- tetragonal Sr2IrPt3Ge4 [P-4m2], neutral interstitial strontium, 30-atom host supercell, chemical potentials taken from the elemental phases: r2SCAN defect formation energy 4.18 eV
- trigonal CdHgSeTe [P3m1], neutral copper in an interstitial position, 48-atom host supercell, chemical potentials taken from the elemental phases: vdW-DF2 (remark: doubtful: it includes the strain energy of another functional's geometry) defect formation energy 0.92 eV
- tetragonal FeZrAs2 [P4/nmm], neutral arsenic on the iron site, 32-atom host supercell, chemical potentials taken from the elemental phases: PET-OMat-S (machine-learned potential) defect formation energy 2.49 eV
- rhombohedral aluminum chloride [R-3], neutral lithium in an interstitial position, 32-atom supercell, Al-rich conditions: rVV10 (remark: doubtful) defect formation energy 0.49 eV
- monoclinic TiV2WSi8 [P2], neutral vacancy on the vanadium sublattice (10-fold site), 36-atom host supercell, chemical potentials taken from the elemental phases: SOGGA (remark: doubtful: it includes the strain energy of another functional's geometry) defect formation energy 3.44 eV
- Sc4GeS2 [P21/m], neutral Sc-on-Ge antisite, 28-atom cell, from the pure elements: r²SCAN+rVV10+SOC (remark: doubtful: it includes the strain energy of another functional's geometry) defect formation energy 3.66 eV
- rhombohedral Mg6Ga5N [R-3c], neutral vacancy on the gallium sublattice (10-fold site), 24-atom host supercell, chemical potentials taken from the elemental phases: r²SCAN+SOC (remark: doubtful: it includes the strain energy of another functional's geometry) defect formation energy 0.61 eV
- tetragonal manganese gallate [I-4], neutral vacancy on the manganese sublattice, 35-atom host supercell, chemical potentials taken from the elemental phases: PBEsol defect formation energy 2.31 eV
- monoclinic Ir2Pt6GeSi7 [Pm], neutral interstitial platinum, 32-atom host supercell, chemical potentials taken from the elemental phases: r²SCAN+D3(BJ)-ATM (remark: doubtful: it includes the strain energy of another functional's geometry) defect formation energy 1.82 eV
- cubic VWCr2 [Fm-3m], neutral vacancy on the vanadium sublattice, 32-atom host supercell, chemical potentials taken from the elemental phases: PET-OMat-S (machine-learned potential) defect formation energy 4.18 eV
- In3Al3PSb5 [P3m1], neutral Sb-on-In antisite (next to 4 Sb), 36-atom cell, from the pure elements: r2SCAN defect formation energy 1.64 eV
- tetragonal Y3Cu2Al [P4/mmm], neutral vacancy on the yttrium sublattice (14-fold site), 24-atom host supercell, chemical potentials taken from the elemental phases: LDA (remark: doubtful: it includes the strain energy of another functional's geometry) defect formation energy 2.15 eV